At the r2SCAN+U level, In2ScCu6Lu3O12 (No. 12) shows a calculated band gap of 1.9 eV.